r2SCAN gives a Ga atom (bonded to 4 O; 2.33 Å from the defect) at interstitial H (charge -1; as a hydroxyl; nearest metals Ga at 2.3 Å, Ga at 2.4 Å, Ga at 3.0 Å, Ga at 3.0 Å and Ga at 3.1 Å) in underdense amorphous InGaZnO$_{4}$ of density 5.53 g/cm³ (remark: such values missed their lab check; a learned potential made the glass; metals trap two of the electrons, and in HSE06 such forms are almost never as stable as charge +1; includes a lasting rearrangement of the glass) a ⁷¹Ga C_Q of 21.6 MHz and a quadrupolar asymmetry parameter η$_{Q}$ of 0.51.